Calculated properties

crystal & symmetry & functional & calculated energy gap [eV] \\
\hline
monoclinic SnLi$_{2}$I$_{4}$ & C2/m & HSE06 & 2.81 \\